First-principles data

Compound, Symmetry, Functional, Static dielectric constant
Br3 Cl1 Cs2 Mg1, "Immm, orthorhombic", GGA-PBEsol, 7.4
FrKCl2, R-3m, GGA-PBEsol, 6.0
CdZnGe2O6, C2/c, GGA-PBEsol, 9.0
FrAgSnCl4F2, C2, GGA-PBEsol, 6.2
Li8 O16 Se3 Te1, "P2, monoclinic", GGA-PBEsol, 10.0
CsHBr2, I4/mcm, GGA-PBEsol, 7.0
H1 Lu1 O1 Se1, "P2₁/m, monoclinic", GGA-PBEsol, 14.0
As1 In1 Mg2 N4, "Pmn2₁, orthorhombic", GGA-PBEsol, 9.7